Crystal & Space group & System & Theory & Result \\
\hline
AgMnRhF$_{6}$ & P4$_{2}$nm, No. 102 & - & PBE+U & enthalpy of formation -2.09 eV/atom \\
Al4Te2SeS & P3m1 & on the lattice of Ga4Te2SeS & PBE+D3(BJ) & average nearest-neighbor distance ⟨d$_{NN}$⟩ 2.521 angstrom; mean Al-site bond distance (CN = 4) 2.544 angstrom \\
Sn3Si7 & R3m & -0.75% biaxial strain in the (0001) plane & DFT (PBEsol) & electronic DOS in a window of about ±0.2 eV centered on the Fermi energy 0.073 states/eV per atom; strain energy E$_{s}$ 1.341 meV per atom; direction-averaged in-plane stress σ$_{ip}$ (positive for tension) -1.166 GPa \\
GeSn$_{2}$N$_{4}$ & P2$_{1}$/m, No. 11 & under uniaxial strain of -1% in the [001] direction & DFT (PBEsol) & a 8.532 angstrom; lattice constant b 3.313 angstrom; unit cell dimension c 8.520 angstrom; crystallographic density D$_{x}$ 5.751 g/cc; average nearest-neighbor distance ⟨d$_{NN}$⟩ 1.921 angstrom; d$_{min}$(N–first shell) 1.829 angstrom \\